First-principles data

When Ta2NbCo9 [P4/mmm] is calculated with GGA-PBE, the average volume per atom is 12.0 A^3/atom.
We ran PET-OMat-S+D3(BJ) (machine-learned potential) on In5GaP6 [P3m1] (-1.5% uniaxial strain along [0001]) and found that its average volume per atom is 24.5 A^3/atom.
When Y3GaP4 [Pm-3m] is calculated with PET-MAD-S 1.6 (machine-learned potential), the average volume per atom is 22.2 A^3/atom.
When ordered Cd0.5Mg0.5S0.75Te0.25 [Pmmm] is calculated with GGA-PBEsol, the average volume per atom is 20.8 A^3/atom.
When GaAlSe3 [Cm] is calculated with GGA-PBE, the average volume per atom is 23.8 A^3/atom.
When LaRhIn [P-62m] is calculated with GGA-PBE, the average volume per atom is 23.6 A^3/atom.
We ran GGA-PBE on ScInN2 [C2/m] (+1.2% uniaxial strain along [001]) and found that its average volume per atom is 12.4 A^3/atom.
We ran GGA-PBEsol on Zn4S3Se [P3m1] (-1% uniaxial strain along [11-20]) and found that its average volume per atom is 19.9 A^3/atom.
When LaFe2BiO6 [R32] is calculated with PET-OMat-S (machine-learned potential), the average volume per atom is 12.4 A^3/atom.
When ZrSi4GeN8 [I-4] (+0.8% biaxial strain in the (001) plane) is calculated with GGA-PBE, the average volume per atom is 11.0 A^3/atom.
We ran DFT-LDA on InCuAl2O4 [P-6m2] and found that its average volume per atom is 10.5 A^3/atom.
We ran rev-vdW-DF2 on PbZnSe2 [P3m1] and found that its average volume per atom is 26.3 A^3/atom.